Simulation summary

Ce-doped InGaZnO₄ (R3m, 11.1% of In sites substituted, 1.4×10²¹ cm⁻³) (layered Ga/Zn ordering, periodically repeated neutral impurities, r2SCAN lattice of the pure host crystal, spin-orbit coupling not included) was studied in TASK on r²SCAN geometries (remark: not checked against measurements; dopant states pin the Fermi level, so the carrier count is an estimate), where its mean energy of the lowest majority-spin Ce f level in the conduction band (above the valence band edge) equals 3.44 eV, its bottom of the lowest majority-spin Ce f level in the conduction band (above the valence band edge) equals 3.41 eV, its top of the lowest majority-spin Ce f level in the conduction band (above the valence band edge) equals 3.52 eV, its filling of the lowest majority-spin Ce f level in the conduction band equals 80 % and its share on Ce of the lowest majority-spin Ce f level in the conduction band equals 96 %.